Computed values

Within r2SCAN, the ISF lying in the (111) plane of gallium(III) phosphide (GaP) in F$\bar{4}$3m, cubic (under 2% compressive biaxial strain in the plane) is found to have an expansion normal to the fault plane of 0.024 Å and an electron potential-energy step across the fault, towards the cation face of -0.018 eV.
The I2 stacking fault on (0001) in ZnO in P63mc (with 10×10²⁰ free electrons per cm³) was studied in r2SCAN, where its expansion normal to the fault plane equals 0.02 Å.
Within r2SCAN, the I2 stacking fault on (0001) in a random wurtzite Ga0.25In0.75N alloy (without segregation) is found to have an expansion normal to the fault plane of 0.031 Å.
The (111) lamella of four hexagonal-stacked layers in rhodium metal (Rh) in Fm$\bar{3}$m, cubic (both faces together) was studied in r2SCAN (remark: rough), where its expansion normal to the fault plane equals 0.00 Å.
The twin lamella three spacings thick on (111) in AlN in F-43m (both faces together) was studied in r2SCAN, where its expansion normal to the fault plane equals -0.044 Å and its electron potential-energy step across the fault, towards the cation face equals 0.498 eV.
The coherent twin boundary on (111) in GaSb in F-43m (a rotation twin, under 2% compressive biaxial strain in the plane) was studied in r2SCAN, where its expansion normal to the fault plane equals 0.006 Å and its electron potential-energy step across the fault, towards the cation face equals -0.013 eV.
the intrinsic stacking fault on (111) in a random diamond-cubic Si0.917Ge0.083 alloy (without segregation) was studied in r2SCAN, where its expansion normal to the fault plane equals 0.04 Å.
Within r2SCAN, the I1-type BSF on (0001) in gallium(III) nitride (GaN) in P6$_3$mc, hexagonal (with 2×10²⁰ free electrons per cm³) is found to have an expansion normal to the fault plane of 0.005 Å.
Within r2SCAN, the inclusion of four hexagonally stacked layers on (111) in InP in F-43m (both faces together) is found to have an expansion normal to the fault plane of 0.036 Å and an electron potential-energy step across the fault, towards the cation face of 0.061 eV.
Within r2SCAN, an intrinsic stacking fault (ISF) on the (111) plane of random zincblende Ga$_{0.5}$In$_{0.5}$As (without segregation) is found to have an expansion normal to the fault plane of 0.026 Å.
Within r2SCAN, the (100) antiphase boundary in intermetallic CuAu in P4/mmm, tetragonal (with a shift of 1/2[011]) (remark: rough) is found to have an expansion normal to the fault plane of 0.03 Å.
Within r2SCAN, the I1-type BSF on (0001) in indium(III) nitride (InN) in P6$_3$mc, hexagonal (with 2×10²⁰ free electrons per cm³) is found to have an expansion normal to the fault plane of 0.02 Å.
The extrinsic stacking fault (ESF) on (0001) in beryllium (Be) in P6$_3$/mmc, hexagonal was studied in r2SCAN (remark: rough), where its expansion normal to the fault plane equals 0.09 Å.
Within r2SCAN, the intrinsic stacking fault on (111) in a random fcc Al0.833Mg0.167 alloy (without segregation) (remark: rough) is found to have an expansion normal to the fault plane of 0.05 Å.
Within r2SCAN, the (111) γ-surface point halfway along 1/6[11$\bar{2}$] in a random fcc Cu$_{0.75}$Ag$_{0.25}$ alloy (without segregation) (remark: rough) is found to have an expansion normal to the fault plane of 0.06 Å.
The (110) antiphase boundary in boron arsenide (BAs) in F$\bar{4}$3m, cubic (after sliding sideways from the ideal structure, under 2% compressive biaxial strain in the plane) was studied in r2SCAN, where its expansion normal to the fault plane equals 0.008 Å.